{"compound": "SnBeTl2Te4", "space_group": "I-42m", "method": "r2SCAN+rVV10 shifted to the HSE06 gap", "computed absorption threshold measured from the band-gap energy [eV]": 0.38, "E_onset (direct absorption, α = 10/μm) [eV]": 1.83, "coefficient of direct absorption for 589 nm light [per μm]": 19, "limiting efficiency of a 0.5-micrometre-thick solar cell based on the direct absorption spectrum [%]": 21.3}